We ran DFT-PBE on a neutral Sn_Mg center in a sheet of TiMgSnTe4 (28 atoms per supercell, pure elements as reference) and found that its ΔE_f is 0.61 eV.
We ran DFT-PBEsol on a neutral Li_i center in rhombohedral Ga2PSb in R3m (32 atoms per supercell, pure elements as reference) (remark: doubtful: it includes the strain energy of another functional's geometry) and found that its ΔE_f is -0.17 eV.
We ran MACE-MPA-0+D3(BJ) (machine-learned potential) on a neutral Ta_In center in wolframite TaInO4 (24 atoms per supercell, pure elements as reference) and found that its ΔE_f is -1.59 eV.
We ran DFT-PBE on a neutral H_i center in tetragonal NbO2 in I4_1/a (24-atom cell, O-rich growth conditions) and found that its ΔE_f is 0.98 eV.
When a neutral Al_i center in rhombohedral Al2NP in R3m (28 atoms per supercell, pure elements as reference) is calculated with DFT (r2SCAN), the ΔE_f is 2.46 eV.
When a neutral Vac_In center in rhombohedral AlGa2InO6 in R3 (40 atoms per supercell, pure elements as reference) is calculated with PET-OMat-S (machine-learned potential), the ΔE_f is 7.55 eV.
We ran DFT-PBEsol on a neutral Vac_Fe center in cubic FeCo3 in Pm-3m (32-atom cell, Fe-rich growth conditions) and found that its ΔE_f is 2.14 eV.
When a neutral Cd interstitial in HgCd3S3Se in P3m1 (32-atom cell, from the pure elements) is calculated with DFT (LDA) (remark: doubtful: it includes the strain energy of another functional's geometry), the ΔE_f is 0.52 eV.
When a neutral H interstitial in rutile SnO2 in P42/mnm (24-atom cell, Sn-rich) is calculated with DFT-PBEsol, the ΔE_f is 0.44 eV.
We ran rev-vdW-DF2 on a neutral Vac_Hf center in cubic HfBaS3 in Pm-3m (40 atoms per supercell, pure elements as reference) (remark: doubtful: it includes the strain energy of another functional's geometry) and found that its ΔE_f is 8.12 eV.
We ran DFT (r2SCAN) on a neutral C interstitial in MnP-type FeP in Pnma (32-atom cell, Fe-rich) (remark: doubtful: it includes the strain energy of another functional's geometry) and found that its ΔE_f is 4.73 eV.
When a neutral Nb_Ti center (next to 8 Si and 4 Ti) in orthorhombic Ti3NbSi4 in Pmmm (32 atoms per supercell, pure elements as reference) is calculated with DFT (r2SCAN), the ΔE_f is 0.34 eV.
We ran PET-OMat-S (machine-learned potential) on a neutral Vac_N center (site 1 of 6) in trigonal GaInN2 in P3m1 (36 atoms per supercell, pure elements as reference) and found that its ΔE_f is 2.08 eV.
When a neutral Mo_W center (site 3 of 3) in tetragonal MoW3O12 in P4 (32 atoms per supercell, pure elements as reference) is calculated with DFT-PBEsol, the ΔE_f is 0.79 eV.
We ran PBE+D3(BJ) on a neutral Ga vacancy (3-fold site) in Ga2CS in R3m (28-atom cell, from the pure elements) (remark: doubtful: it includes the strain energy of another functional's geometry) and found that its ΔE_f is 4.74 eV.
We ran DFT-PBE on a neutral Ga vacancy in zinc-blende GaP in F-43m (32-atom cell, P-rich) (remark: doubtful: it includes the strain energy of another functional's geometry) and found that its ΔE_f is 3.39 eV.
When a neutral Vac_In center (4-fold site) in rhombohedral In2CS in R3m (28 atoms per supercell, pure elements as reference) is calculated with MACE-MPA-0 (machine-learned potential), the ΔE_f is 1.59 eV.
When a neutral Vac_Ni center in rhombohedral In2Ni3S2 in R-3m (28 atoms per supercell, pure elements as reference) is calculated with SevenNet-0 (machine-learned potential), the ΔE_f is 0.60 eV.
When a neutral Te_Mo center (site 4 of 4) in trigonal Mo4Se7Te in P3m1 (48 atoms per supercell, pure elements as reference) is calculated with PBE+D3(BJ), the ΔE_f is 5.15 eV.
We ran SevenNet-l3i5 (machine-learned potential) on a neutral O_i center in monoclinic GeSi3O8 in C2 (24 atoms per supercell, pure elements as reference) and found that its ΔE_f is 2.00 eV.
We ran DFT-PBE on a neutral Vac_Ta center in cubic Nb3Ta in Fm-3m (32-atom cell, Ta-rich growth conditions) and found that its ΔE_f is 2.40 eV.
We ran DFT-PBE on a neutral Vac_H center in trigonal Ca2NH in P-3m1 (36 atoms per supercell, pure elements as reference) (remark: doubtful: it includes the strain energy of another functional's geometry) and found that its ΔE_f is 0.99 eV.
When a neutral Vac_Si center (next to 1 Co and 3 Ni) in orthorhombic NiCoSi4 in Imma (24 atoms per supercell, pure elements as reference) is calculated with DFT-PBE, the ΔE_f is 1.91 eV.
We ran DFT-PBE on a neutral Vac_Fe center in rhombohedral FeNi in R-3m (32-atom cell, Ni-rich growth conditions) and found that its ΔE_f is 1.73 eV.
We ran DFT-PBEsol on a neutral S_V center in a sheet of VS2 (36-atom cell, V-rich growth conditions) and found that its ΔE_f is 5.06 eV.
When a neutral Vac_Zr center (site 2 of 2) in rhombohedral Zr2InScN4 in R3m (32 atoms per supercell, pure elements as reference) is calculated with DFT (LDA) (remark: doubtful: it includes the strain energy of another functional's geometry), the ΔE_f is 4.42 eV.
When a neutral Vac_Se center in hexagonal ZnSe (36-atom cell, Se-rich growth conditions) is calculated with PBE+D3 (remark: doubtful: it includes the strain energy of another functional's geometry), the ΔE_f is 3.77 eV.
We ran SevenNet-l3i5 (machine-learned potential) on a neutral Vac_Ge center (site 3 of 3) in rhombohedral SiGe7 in R3m (Si-rich chemical potentials, 32 atoms per supercell, biaxial ε_∥ = +1.6% in (111)) and found that its ΔE_f is 1.87 eV.
We ran r2SCAN+SOC on a neutral Vac_Au center in trigonal Au2Li in P-3m1 (in-plane biaxial strain of +1.2%, (0001) orientation (pseudocubic {111}), 27-atom simulation cell, Li-rich growth conditions) (remark: doubtful: it includes the strain energy of another functional's geometry) and found that its ΔE_f is 0.33 eV.
When a neutral Zn_Ge center in ilmenite-type ZnGeO3 (40 atoms per supercell, pure elements as reference) is calculated with AM05 (remark: doubtful: it includes the strain energy of another functional's geometry), the ΔE_f is 4.17 eV.
When a neutral Vac_Sc center (site 2 of 3) in monoclinic AlSc3N4 in C2/m (48 atoms per supercell, pure elements as reference) is calculated with DFT (r2SCAN), the ΔE_f is 9.74 eV.
When a neutral Ge_Ga center in tetragonal Ga2Li2SiGe in P-4m2 (24 atoms per supercell, pure elements as reference) is calculated with DFT (LDA) (remark: doubtful: it includes the strain energy of another functional's geometry), the ΔE_f is 0.84 eV.